DFT results

Formula & System & Theory & Remark & Energy relative to the fcc structure [meV/atom] \\
\hline
hcp Au & initial structure: hcp & DFT (PBEsol) & doubtful & 3.22 \\